| crystal | space group | case | method | remark | lowest eigenvalue of the saddle-point elastic dipole tensor relative to the orientation-averaged ground state (positive for lattice expansion) [eV] | ΔP2 (ΔP1 ≤ ΔP2 ≤ ΔP3), principal values of the saddle-point elastic dipole minus the orientation-averaged ground-state dipole, positive = expansive [eV] | maximum eigenvalue of the elastic dipole difference P_saddle − ⟨Pgs⟩, with ⟨ ⟩ the average over orientations (positive = expansive) [eV] |
|---|---|---|---|---|---|---|---|
| cubic Y₂O₃ | #206 | Fᵢ migration, path: the lowest for long-range travel, charge -1 | DFT (PBEsol) | a rival form or path lies close; not checked against measurements | -2.1 | 2.5 | 7.4 |
| α-Al₂O₃ | - | Heᵢ migration, path: the lowest for long-range travel, charge 0 | r2SCAN meta-GGA | not checked against measurements | -1.9 | 4.8 | 10.1 |
| diamond cubic Si | - | diffusion of Si-site C via Si vacancies, path: the lowest for long-range travel, charge 0 | DD-r2SCAN | a change of spin could lower the barrier; a rival form or path lies close; the same calculation in r2SCAN missed its lab check | -5.4 | -3.4 | 14.2 |
| rutile GeO2 | P42/mnm | Ga migration by the interstitial mechanism, path: the lowest for long-range travel along one line, charge +3 | DFT (PBEsol) | a rival form or path lies close; not checked against measurements | -8.0 | 1.1 | 1.1 |